{"compound": "NdSF", "space_group": "P4/nmm", "method": "DFT-r2SCAN", "density of states effective mass for electrons [m₀]": 0.44, "300 K effective density of conduction-band states NC [cm^-3]": 7.4e+18, "energy separation to the next conduction band [eV]": 1.65, "mh [m₀]": 0.66, "mh* (DOS) [m₀]": 1.9, "Nv at 300 K [cm^-3]": 6.8e+19}
{"compound": "AuSe₄S₂Br₂", "space_group": "P-1, triclinic", "method": "r²SCAN+rVV10", "density of states effective mass for electrons [m₀]": 4.2, "300 K effective density of conduction-band states NC [cm^-3]": 2.2e+20, "splitting between the lowest CB and the next like-spin CB [eV]": 0.68, "mh [m₀]": 2.5, "mh* (DOS) [m₀]": 6.1, "Nv at 300 K [cm^-3]": 3.8e+20}
{"compound": "C5H6NO3P", "space_group": "Pna21", "method": "r²SCAN+rVV10", "density of states effective mass for electrons [m₀]": 3.3, "300 K effective density of conduction-band states NC [cm^-3]": 1.5e+20, "energy separation to the next conduction band [eV]": 0.00, "mh [m₀]": 7.3, "mh* (DOS) [m₀]": 11, "Nv at 300 K [cm^-3]": 9.8e+20}
{"compound": "C₁₄H₁₄O₃", "space_group": "P-1, triclinic", "method": "r²SCAN+rVV10", "density of states effective mass for electrons [m₀]": 9.4, "300 K effective density of conduction-band states NC [cm^-3]": 7.3e+20, "energy separation to the next conduction band [eV]": 0.20, "mh [m₀]": 27, "mh* (DOS) [m₀]": 13, "Nv at 300 K [cm^-3]": 1.1e+21}
{"compound": "C₅H₆N₂O₄", "space_group": "P-1, triclinic", "method": "r²SCAN+rVV10", "density of states effective mass for electrons [m₀]": 4.9, "300 K effective density of conduction-band states NC [cm^-3]": 2.7e+20, "energy separation to the next conduction band [eV]": 0.07, "mh [m₀]": 29, "mh* (DOS) [m₀]": 16, "Nv at 300 K [cm^-3]": 1.6e+21}
{"compound": "Al₂Cd₃Si₃O₁₂ garnet", "method": "DFT-r2SCAN", "density of states effective mass for electrons [m₀]": 0.37, "300 K effective density of conduction-band states NC [cm^-3]": 5.6e+18, "energy separation to the next conduction band [eV]": 2.02, "mh [m₀]": 12, "mh* (DOS) [m₀]": 17, "Nv at 300 K [cm^-3]": 1.8e+21}
{"compound": "MnMgF₄", "space_group": "P2₁/c, monoclinic", "method": "r²SCAN+U", "density of states effective mass for electrons [m₀]": 0.55, "300 K effective density of conduction-band states NC [cm^-3]": 1e+19, "splitting between the lowest CB and the next like-spin CB [eV]": 1.03, "mh [m₀]": 35, "mh* (DOS) [m₀]": 25, "Nv at 300 K [cm^-3]": 3.1e+21}
{"compound": "Sn₂PaK₃S₆", "space_group": "C2/m, monoclinic", "method": "r²SCAN+rVV10", "density of states effective mass for electrons [m₀]": 16, "300 K effective density of conduction-band states NC [cm^-3]": 1.6e+21, "energy separation to the next conduction band [eV]": 0.08, "mh [m₀]": 0.91, "mh* (DOS) [m₀]": 2.4, "Nv at 300 K [cm^-3]": 9.2e+19}
{"compound": "Na2HgSnCl6", "space_group": "R3", "method": "r²SCAN+rVV10", "density of states effective mass for electrons [m₀]": 2.0, "300 K effective density of conduction-band states NC [cm^-3]": 7.3e+19, "energy separation to the next conduction band [eV]": 2.17, "mh [m₀]": 1.7, "mh* (DOS) [m₀]": 4.8, "Nv at 300 K [cm^-3]": 2.6e+20}
{"compound": "Cr₂CeCsO₈", "space_group": "C2/m, monoclinic", "method": "r²SCAN+U", "density of states effective mass for electrons [m₀]": 2.1, "300 K effective density of conduction-band states NC [cm^-3]": 7.5e+19, "splitting between the lowest CB and the next like-spin CB [eV]": 0.08, "separation between the spin-up and spin-down conduction band minima [eV]": 0.03, "mh* (DOS) [m₀]": 28, "Nv at 300 K [cm^-3]": 3.7e+21}
{"compound": "Sn₂Mg₆Ge", "space_group": "Immm, orthorhombic", "method": "DFT-r2SCAN", "density of states effective mass for electrons [m₀]": 0.52, "300 K effective density of conduction-band states NC [cm^-3]": 9.3e+18, "energy separation to the next conduction band [eV]": 0.01, "mh [m₀]": 0.29, "mh* (DOS) [m₀]": 0.75, "Nv at 300 K [cm^-3]": 1.6e+19}
{"compound": "CdAgCl₃", "space_group": "C2/m, monoclinic", "method": "r²SCAN+rVV10", "density of states effective mass for electrons [m₀]": 0.34, "300 K effective density of conduction-band states NC [cm^-3]": 5e+18, "energy separation to the next conduction band [eV]": 1.73, "mh [m₀]": 7.9, "mh* (DOS) [m₀]": 14, "Nv at 300 K [cm^-3]": 1.3e+21}
{"compound": "KCuPuS3", "space_group": "Cmcm", "method": "DFT-r2SCAN", "density of states effective mass for electrons [m₀]": 6.6, "300 K effective density of conduction-band states NC [cm^-3]": 4.2e+20, "splitting between the lowest CB and the next like-spin CB [eV]": 0.00, "separation between the spin-up and spin-down conduction band minima [eV]": 1.32, "mh [m₀]": 2.5, "mh* (DOS) [m₀]": 2.5}
{"compound": "ScSr₂HO₃", "space_group": "P4/nmm, tetragonal", "method": "DFT-r2SCAN", "density of states effective mass for electrons [m₀]": 6.1, "300 K effective density of conduction-band states NC [cm^-3]": 3.7e+20, "energy separation to the next conduction band [eV]": 0.00, "mh [m₀]": 2.9, "mh* (DOS) [m₀]": 5.5, "Nv at 300 K [cm^-3]": 3.2e+20}
{"compound": "C₃₀H₂₈N₂O₄S₄", "space_group": "P-1, triclinic", "method": "r²SCAN+rVV10", "density of states effective mass for electrons [m₀]": 2.5, "300 K effective density of conduction-band states NC [cm^-3]": 9.8e+19, "energy separation to the next conduction band [eV]": 0.31, "mh [m₀]": 19, "mh* (DOS) [m₀]": 7.8, "Nv at 300 K [cm^-3]": 5.5e+20}
{"compound": "Li₆O₅AsBr", "space_group": "F-43m, cubic", "method": "DFT-r2SCAN", "density of states effective mass for electrons [m₀]": 0.54, "300 K effective density of conduction-band states NC [cm^-3]": 1e+19, "energy separation to the next conduction band [eV]": 2.71, "mh [m₀]": 26, "mh* (DOS) [m₀]": 34, "Nv at 300 K [cm^-3]": 5e+21}